DFT results

Calculations on Al3Se2S (Immm) with r2SCAN meta-GGA yield a formation energy of -0.46 eV/atom. With DFT (PBEsol), we obtain for Ruddlesden-Popper Sr2TiO4 ((001) biaxial strain, ε = +0.5%) a hole mass (harmonic mean over directions) of 1.452 m_e, an energy relative to the unstrained cell of 0.476 meV/atom and a mean in-plane stress, positive in tension of 1.337 GPa. Calculations on YPd5Te (No. 123) with revTPSS yield a density of states within about 0.2 eV of the Fermi level of 0.385 states/eV per atom. With DFT (PBEsol), we obtain for Sr3LaRuZnO8 (Amm2) (-0.8% biaxial strain in the (100) plane) a largest spin moment on one atom of 1.400 μB, an energy relative to the unstrained cell of 1.332 meV/atom and a mean in-plane stress, positive in tension of -1.786 GPa. Calculations on C16H30Si2 (P-1) (at 1 GPa) with rVV10 (remark: without LO-TO splitting) yield a highest zone-center phonon of 3057 cm-1. Calculations on Pt4Pd5 (I4/mmm) (at 6 GPa) with EAM (force field) yield a volume of 14.7 Å³/atom. With r2SCAN meta-GGA, we obtain for Sc5GeS4 (I4/m) a volume of 18.5 Å³/atom. Calculations on HfCuIn (No. 189) with SevenNet-0 (machine-learned potential) (remark: doubtful: it relaxed to a cell whose proportions differ from the given one's by over 8%) yield a lowest optical phonon at the zone centre (negative if imaginary) of 39.77 cm⁻¹. With BEEF-vdW, we obtain for NaHSe (No. 129) (remark: doubtful: it relaxed to a cell whose proportions differ from the given one's by over 8%) a formation energy of -0.57 eV/atom. Experiment gives NaHSe (phase not stated) a formation enthalpy of -27.8 kcal/mol (298 K). Calculations on Ta2Mn (I4/mmm) with DFT (PBEsol) yield a lowest optical phonon at the zone centre (negative if imaginary) of 151.5 cm⁻¹. With SevenNet-0 (machine-learned potential), we obtain for In2GaAs3 (No. 12) (+2% biaxial strain in (001), no Poisson relaxation) (remark: doubtful: this method may have relaxed the cell to another structure than the given one) an energy relative to the unstrained cell of 5.744 meV/atom and a mean in-plane stress, positive in tension of 1.857 GPa. With r2SCAN meta-GGA, we obtain for NbAu2 (P6/mmm) (-4.5% biaxial strain in the (11-20) plane, other dimensions held) a density of states within about 0.2 eV of the Fermi level of 0.272 states/eV per atom, an energy relative to the unstrained cell of 121.5 meV/atom and a mean in-plane stress, positive in tension of -28.45 GPa. With HSE06 hybrid DFT, we obtain for Sc4AuCu2Zn (No. 166) an elastic constant C33 of 172.9 GPa, an elastic constant C44 of 42.68 GPa, a Poisson's ratio (Hill average) of 0.276, a longitudinal speed of sound in a polycrystal of 4.904 km/s, a transverse speed of sound in a polycrystal of 2.728 km/s and an elastic Debye temperature of 342.9 K. With r2SCAN meta-GGA, we obtain for Hf2Ni3CuAl2 (P3m1) (at 3 GPa) a computed band gap of 0.00 eV. Calculations on VCuTe2 (No. 11) with PBEsol+DMFT yield a largest lasting moment of a d shell in the paramagnet of 2.281 μB and a largest instantaneous moment of a d shell of 2.723 μB. Calculations on MoRh8 (No. 139) with PET-OMAD-S (machine-learned potential) yield a formation energy of -0.13 eV/atom.